Computed values

Task: estimate the harmonic transition-state theory on RPBE//rev-vdW-DF2 result for the surface step IrCl₃* + Zn* → IrCl₂* + ZnCl* on the (111) face of iridium (remark: the saddle is only one stage's, and another may be higher; DFT didn't follow the whole path).
Answer: lg(k$_f$/s⁻¹) at 200 °C, site-normalised, unit coverages 11.3, lg(k$_f$/s⁻¹) at 300 °C, site-normalised, unit coverages 11.5 and lg(k$_f$/s⁻¹) at 400 °C, site-normalised, unit coverages 11.7

Task: estimate the ωB97M-V/SMD//B3LYP-D4 with 12 explicit outer waters result for [ZrCl$_4$(H$_2$O)$_2$]⁰(aq) (octahedral, singlet).
Answer: total charge on the outer waters from IAO population analysis 0.29 e

Q: What does r2SCAN-D4//ωB97X-D3(BJ) give for the electron-attachment-induced fragmentation of vapor-phase MoCl$_5$ into MoCl$_4$⁻ and neutral Cl (remark: not checked against measurements)?
A: The minimum energy thermochemically required for the reaction at 0 K is -0.43 eV.

Q: What does optB88-vdW//r2SCAN+rVV10 give for the reaction C4H10O3P* + H2 → BuPO3H2 + H* at a full inhibitor layer of butylphosphonic acid (bound by BuPO3H2 → PC4H10O3* + ½ H2; 5.7 per nm²) on clean ruthenium (0001) surface (1.57 nm² cell) (remark: r2SCAN+rVV10 missed its lab check on layers' densities and losses)?
A: The energy of the transition state with respect to the separated reactants is 0.83 eV, the reaction energy to the adsorbed products, relative to the separated reactants is 0.62 eV and the reaction energy including product desorption, relative to the separated reactants, with the surface annealed is 1.24 eV.

Task: estimate the r²SCAN result for an O atom (bonded to 2 In and 2 Zn; 2.57 Å from the defect) at an O vacancy holding one H (charge -1; as H on metal; the missing O was bonded to 1 In, 1 Ga and 2 Zn; nearest metals In at 1.8 Å, Zn at 2.0 Å, Zn at 2.3 Å, Ga at 2.7 Å and Ga at 3.5 Å) in amorphous In-Ga-Zn oxide (In:Ga:Zn = 2:1:1) (remark: not checked against measurements; a learned potential made the glass; it may ionize in a larger cell; metals trap two of the electrons, and in HSE06 such forms are almost never as stable as charge +1; without the cell's charged background, about 0.2 eV higher per unit of positive charge; with the core hole its sign may differ).
Answer: initial-state ΔBE(O 1s) vs. the O mean in the defect-free film 0.30 eV and initial-state contribution to the O 1s binding energy shift, referenced to the same atom with no defect present 0.43 eV

Q: What does ωB97M-V//r2SCAN+rVV10 with a CCSD(T) cluster correction give for the etch step (*O)3Si(OH) + HCl(g) → (*O)2SiCl(OH) + *OH (HCl breaking the Si-O back bond) on amorphous SiO2 with 4.1 OH per nm² (at a site where one Si atom starts bonded to O at 1.59, O at 1.61, O at 1.64, O at 1.65 Å, 1.45 nm² cell) (remark: r2SCAN+rVV10 missed its lab check on barriers; one patch of a glass that a learned potential made; one site of one small amorphous model; the surface is metastable, as it has a lower form)?
A: The E(TS) − E(adsorbed state) is 1.33 eV, the E$_{TS}$ − E$_{separated}$ reactants is 0.94 eV and the reverse reaction barrier is 0.31 eV.

Task: estimate the rev-vdW-DF2 result for loss of one Cl atom from adsorbed AlHCl to the surface, forming AlH* and Cl*, on Al-terminated Al$_3$Ti(110) (remark: this method missed its lab check).
Answer: activation energy (E$_a$) relative to the adsorbed reactant state 0.30 eV

Q: What does r2SCAN on r2SCAN+rVV10 geometries give for the adsorbed product of the step EtSH → SEt* + H* (EtSH dissociates at a bond to H) on bare Cu(111) (coverage 1.14 per nm²) (remark: the product may have lower forms)?
A: The work function of the adsorbate-covered surface is 4.31 eV.

Task: estimate the RPBE result for the [1$\bar{1}$0](334) symmetric tilt grain boundary in C11b-type MoSi$_2$ (remark: not checked against measurements).
Answer: E$_{GB}$ 1.933 J/m2

Task: estimate the r2SCAN+rVV10 result for a surface Si atom (bonded to 4 Ni and Si, and to C of the adsorbate; 0.2 Å above the adsorbate-free surface's top heavy atom) beside reacted AlMe2Cl (split into CH3AlCl (on Ni and Si) and CH3 (on Si)) on clean NiSi(010) slab (Miller indices referred to the Pnma cell with b shortest) (coverage 0.89 per nm²) (remark: the thin slab distorts; the surface is metastable, as it has a lower form; other products may be lower).
Answer: shortest Si–Ni bond length 2.28 Å, length of the longest silicon–nickel bond 2.47 Å, length of the Si–Si bond 2.49 Å and distance from surface Si to the bonded C atom of the adsorbate 1.89 Å

Task: estimate the TASK on r2SCAN+rVV10 geometries result for a shorted capacitor of tetragonal (P4mm) KNbO3 (001) between Rh-ended RhAl(001) electrodes (17 cation planes thick, ending in NbO2, CsCl-type RhAl strained to fit the film, abrupt single-domain model) (remark: not checked against measurements; the electrode is strained by up to 5.6%; sensitive to the k-mesh; carriers spilled into the film in r2SCAN+rVV10, so barriers and fields reflect a pinned band edge, not the interface).
Answer: out-of-plane electric field E$_{film}$ (negative if opposed to the polarization P) -1.3 MV/cm

Q: What does one-shot HSE06 on r2SCAN+rVV10 orbitals and geometries give for an unsupported 8-cation-layer ZrO$_2$ (101) slab cleaved from the tetragonal P42/nmc phase (indexed on a 3.6 × 3.6 × 5.2 Å cell, bare) (remark: not checked against measurements; the k-mesh can miss a band edge)?
A: The ionization energy averaged over both surfaces is 7.88 eV, the E$_{ea}$ averaged over the two sides is 2.45 eV and the calculated VBM–CBM gap (counting any surface states) is 5.43 eV.

Q: What does ωB97M-V//ωB97X-D3(BJ) give for the gas-phase dissociation GaMe(OSiMe3)⁺ → Ga(OSiMe3)⁺ + CH3 (remark: not checked against measurements)?
A: The energy change on dissociation at 0 K is 3.28 eV.

Q: What does optB88-vdW//rev-vdW-DF2 give for MoO$_2$Cl$_2$* on Zn-precovered Mo(110), 14.3 Zn nm⁻² (1.12 nm² cell) (remark: the same calculation in rev-vdW-DF2 missed its lab check on clean surfaces)?
A: The E$_{ads}$ (negative if bound) is -1.39 eV.

Task: estimate the r2SCAN+rVV10 result for coherently strained Co on Pd(110) (2 monolayers) (remark: the slab's magnetism may be an artefact).
Answer: work function Φ 4.33 eV, minimum first-layer–substrate Pd distance 2.59 Å, net Bader charge per atom of the first layer 0.20 e, magnitude of the topmost atomic layer's Hirshfeld magnetic moment per atom (spin only) 2.09 μB and d-band center of the topmost atomic layer (E$_F$ = 0) -1.67 eV

Q: What does B2GP-PLYP-D3(BJ)//ωB97X-D3(BJ) give for the ionizing collision of an electron with a free BCl$_2$Br molecule producing BCl$_2$ + Br⁺ + 2e (remark: not checked against measurements)?
A: The minimum energy thermochemically required for the reaction at 0 K is 15.89 eV.

Task: estimate the rev-vdW-DF2 result for subsurface interstitial C under the Rh(111) surface (1.8 C atoms/nm², most stable site up to 2.15 Å deep).
Answer: frequency ν of the softest of the three localized C modes with the host held fixed 505 cm^-1, middle of the three vibrational frequencies of C (host atoms fixed) 510 cm^-1 and C local vibrational mode (LVM) frequency, highest of three, host frozen 534 cm^-1

Q: What does B2GP-PLYP-D3(BJ)//ωB97X-D3(BJ) give for the electron-attachment-induced fragmentation of vapor-phase InF(OH) into In(OH)⁻ and neutral F (remark: not checked against measurements)?
A: The minimum energy thermochemically required for the reaction at 0 K is 2.72 eV.

Q: What does GGA-PBEsol give for the Σ13 (431)[-111] symmetric tilt grain boundary in CsCl-type RuAl (remark: not checked against measurements)?
A: The E$_{GB}$ is 1.601 J/m2.

Task: estimate the ωB97M-V//ωB97X-D3(BJ) result for gaseous RhH(PF3) (name: hydrido(trifluorophosphine)rhodium).
Answer: multiplicity of the electronic ground state 1

Q: What does r²SCAN give for an extra Rh atom in amorphous Ni60Nb40 (relaxed from the largest voids, mean over sites) (remark: not checked against measurements; a learned potential made the glass)?
A: The solution energy relative to bulk Rh is -0.28 eV.

Q: What does transition-state theory on r2SCAN+rVV10 (no better than guessing on published processes) give for the initial uptake of tricarbonyl(trimethylenemethane)ruthenium after the inhibitor butanal (100 Pa; a full layer wherever it stays) on bare Ru(0001) versus methylated amorphous SiO2 (a model of SiOCH), with 2.8 Si-CH3 and 1.4 OH per nm² (precursor at 10 Pa) (remark: this method missed its lab check on sticking probabilities; first steps on ideal surfaces, not a film's selectivity; one patch of a glass that a learned potential made; the slab may have a lower form; this approach missed its lab check on selectivity; uptake on Ru(0001) may be too high; uptake on SiOCH may be too low)?
A: The base-10 logarithm of the uptake rate on Ru(0001) relative to SiOCH at 150 °C is 0.0.

Q: What does r²SCAN give for an added zinc atom in densified amorphous SiO$_2$ (charge 0, mean over cells) (remark: the glass is a bond-switching model)?
A: The q$_{Bader}$(Zn) at the migration saddle is 0.17 e, the total spin magnetic moment at the top of the migration barrier is 0 μB, the shortest interatomic distance to Zn at the migration transition state is 2.37 Å and the distortion energy of the amorphous matrix at the saddle point for migration is 0.65 eV.

Task: estimate the r2SCAN on r2SCAN+rVV10 geometries result for reacted HBr (split into Br (on Al) and H (on N)) on pristine AlN(10$\bar{1}$0) (coverage 1.08 per nm²) (remark: other products may be lower).
Answer: adsorbate-induced vacuum level shift relative to the adsorbate-free surface 0.61 eV